Calculated properties

Mn2Al3Ga3 in C222, +2.4% biaxial strain in the (001) plane
functional: HSE06
calculated band gap: 0.00 eV